Computed values

| formula | case | theory | remark | result |
|---|---|---|---|---|
| GaAs:Si (F-43m, [Si] = 1.4×10²¹ cm⁻³, 6.25% of the Ga sublattice) | neutral dopants in a periodic supercell, undoped r2SCAN lattice parameters, without SOC | r²SCAN | not checked against measurements; the sampled k-points may miss some valleys | penetration of the Fermi level into the conduction band of the impurity-free host with as many electrons in a uniform positive background 0.868 eV |
| Fd-3m Ge_(1−x)As_x with x = 0.781% (3.4×10²⁰ substitutional As atoms per cm³) | periodic dopants in the neutral charge state, undoped r2SCAN lattice vectors, spin-orbit effects omitted, bottom of the conduction band taken at L | HSE06 on r2SCAN geometries | not checked against measurements | E_F − E_C (rigid-band approximation, undoped host at the same electron concentration) 0.293 eV; N(E_F) of the undoped host with rigid bands filled to the same electron concentration 2e+21 per eV per cm³ |